r2SCAN+rVV10 gives wurtzite Al0.67Sc0.33N doped with 4.17% B on the cation sites (stress-free, one quasi-random Al30Sc16B2N48 cell, single domain) (remark: not checked against measurements) a piezoelectric constant e33 of 2.83 C/m², a piezoelectric constant e31 of -0.77 C/m², a piezoelectric constant e15 of -0.23 C/m² and a piezoelectric constant e31,f of a clamped film of -2.60 C/m².
r2SCAN+rVV10 gives a free-standing (001) film of 6 cation layers cut from polar orthorhombic (Pca21) ZrO2 (polar axis c, with 1 × (Cl⁻ added on the positive face and H⁺ added on the negative face) per 27 Å² cell) (remark: not checked against measurements; rough, as the bare film leaves this phase) an energy change from the bare film (per pair of charges put on the faces, taking up HCl, negative if favorable) of -2.005 eV.
optB88-vdW//rev-vdW-DF2 gives RuF4(a) → RuF3(a) + F(a) on the (110) face of CsCl-prototype RuSi terminated by both Ru and Si (remark: the same calculation in rev-vdW-DF2 missed its lab check; the barrier may be too low, as DFT didn't follow the whole path; the barrier may be far too high, as the path may not begin at the reactant's lowest pose) an activation barrier from the adsorbed reactant of 0.92 eV.
transition-state theory on rev-vdW-DF2//r2SCAN+rVV10 predicts that the reaction HfI4 → HfI3* + I* at a full inhibitor layer of ethanol (bound by EtOH → C2H5O* + ½ H2; 5.7 per nm²), less one molecule per cell, on Ru(0001) (clean surface) (1.57 nm² cell, gas at 10 Pa) (remark: not checked against measurements; from a constrained structure, not a true saddle; the inhibitors move aside, over an unknown barrier; the rate leaves out the wait in a deeper state, so may be far too fast; the top may be a constrained point on the way into the layer; with estimated vibrations) has a log10 of the net rate per site in s⁻¹, ignoring competing reactions (150 °C) of 1.0, a log10 of the net rate per site in s⁻¹, ignoring competing reactions (250 °C) of 0.4 and a log10 of the net rate per site in s⁻¹, ignoring competing reactions (350 °C) of 0.0.
rev-vdW-DF2 on r2SCAN+rVV10 geometries predicts that one Hf atom on free-standing graphene with a four-atom hole (one C and its three neighbours) whose 6 rim atoms each carry one H (remark: the same calculation in r2SCAN+rVV10 missed its lab check; a lower state that displaces an atom of the sheet isn't counted) has a binding energy (at its deepest site, against the free atom, positive if bound) of 3.47 eV and an energy relative to an adatom on the pristine sheet (at its deepest site) of -1.85 eV.
rev-vdW-DF2 predicts that the adsorbed-state conversion of Ti(NH)Cl2 into Ti(HCl)NCl on (100)-oriented TiN with nitrogen/titanium surface termination has a N-H distance in the transition state (breaking bond) of 2.95 Å, a Cl-H distance in the transition state (forming bond) of 1.31 Å, a magnitude of the transition state's imaginary frequency (rigid slab) of 197 cm-1, a net Bader charge on the adsorbate in the transition state of -0.46 e and a zero-point correction to the forward barrier of -0.09 eV.
HISS gives an O vacancy near the interface of HfO2/SiO2 on Si(001) (2.2 Å into the amorphous SiO2 from interface 1, the upper (001) face of Si against SiO2, at a site bonded to 2 Si) (remark: one site in one model; shallow levels aren't counted) a stable charge across the gap of Si of 0.00 e.
ωB97M-V//ωB97X-D3(BJ) gives the gas-phase reaction CH3CH2OH + cyclo[OSiH2OSiH2OSiH2] → CH3CH2OSiH2OSiH2OSiH2OH (second reactant: a molecular model of a siloxane ring of three Si; surface modeled: silica) a Eckart tunneling factor at the highest transition state (100 °C) of 1.6, a Eckart tunneling factor at the highest transition state (200 °C) of 1.3, a Eckart tunneling factor at the highest transition state (300 °C) of 1.2 and a Eckart tunneling factor at the highest transition state (400 °C) of 1.1.
HSE06 on r2SCAN+rVV10 geometries gives polar orthorhombic (Pca21) Hf0.5Zr0.5O2 with Al on 3.12% of the cation sites and F on 1.56% of the anion sites (stress-free, one quasi-random Zr16Hf15AlO63F cell, uniform polarization reversal with the polar and spacer layers swapping roles) (remark: another path to the same state is lower) a computed band gap (at the transition state) of 6.2 eV.
PBEsol + non-self-consistent spin-orbit coupling on rescaled r2SCAN geometries predicts that an unsupported (110) film with a thickness of 0.85 nm, made of cubic AlIr (Pm-3m, no. 221) (4 atomic layers, 300 K, current along [001]) (remark: not checked against measurements) has a ballistic conductance per width (Fermi level shifted by -0.2 eV) of 10.3 G₀/nm, a ballistic conductance per width (Fermi level shifted by -0.1 eV) of 9.57 G₀/nm, a ballistic conductance per width (Fermi level shifted by +0.1 eV) of 8.53 G₀/nm and a ballistic conductance per width (Fermi level shifted by +0.2 eV) of 8.09 G₀/nm.
r2SCAN with semicore states predicts that an O atom (bonded to 2 In and 1 Ga at 1.82 to 2.26 Å) in amorphous mixed oxide of indium, gallium and zinc in the atomic proportions 2:3:1 (defect-free, quenched sample 2) (remark: such values missed their lab check; a learned potential made the glass) has a quadrupole coupling C_Q of ¹⁷O of -4.27 MHz.
scalar-relativistic MP2 predicts that an isolated system of one neutral neon atom and one neutral nickel atom (lowest electronic state found, relative to the separate atoms) (remark: not checked against measurements) has an interaction energy (1.6 Å apart) of 2.334 eV, an interaction energy (1.8 Å apart) of 1.073 eV, an interaction energy (2.2 Å apart) of 0.304 eV, an interaction energy (2.4 Å apart) of 0.178 eV and an interaction energy (2.6 Å apart) of 0.103 eV.
LAK on r2SCAN geometries predicts that F-43m SiGe with [Ga_Ge] = 1.5×10²¹ cm⁻³ (6.25% of Ge sites) (ordered alloy, periodic array of neutral dopants, at the undoped r2SCAN lattice, no spin-orbit coupling) (remark: the same calculation in HSE06 missed its lab check) has an optical effective mass (undoped host with as many holes in rigid bands) of 0.363 m_e and a unscreened plasma energy (undoped host with as many holes in rigid bands) of 2.36 eV.
r2SCAN with half a core hole gives an O atom (neighbours Ga at 1.87 Å (which has 5 O), Zn at 1.97 Å (4 O), In at 2.23 Å (5 O), In at 2.31 Å (6 O); 2.96 Å from the defect) at an O vacancy (charge 0; the missing O was bonded to 2 In and 2 Zn; nearest metals Zn at 1.6 Å, Zn at 1.7 Å, In at 1.9 Å, In at 2.6 Å and Ga at 3.4 Å) in amorphous mixed oxide of indium, gallium and zinc in the atomic proportions 2:1:2 (remark: such values missed their lab check; a learned potential made the glass) a shift of the onset of the O K-edge absorption (relative to the same atom without the defect) of -0.31 eV and a shift of the centroid of the O K-edge absorption (relative to the same atom without the defect) of 0.16 eV.
r2SCAN+rVV10 predicts that a Si atom (bonded to 3 H, and to 2 Ni of the surface; one of 2 alike) of intact adsorbed Si2H6 on clean NiAl(110) (coverage 1.08 per nm²) (remark: partly dissociated, with a bond stretched by over 18%) has a shortest bond length Si-H of 1.49 Å, a longest bond length Si-H of 1.71 Å, a shortest bond length Si-Ni (to the surface) of 2.28 Å, a longest bond length Si-Ni (to the surface) of 2.32 Å and a height above the adsorbate-free surface's top heavy atom of 1.9 Å.
r²SCAN gives the complex formed by a substitutional N impurity and a substitutional Si impurity in diamond (carbon) (in its lowest form at each charge) a transition level above valence band (0/-1) of 3.71 eV, a pressure coefficient of the transition level's height above the valence band (0/-1) of 2 meV/GPa and a pressure coefficient of the transition level's depth below the conduction band (0/-1) of 3 meV/GPa.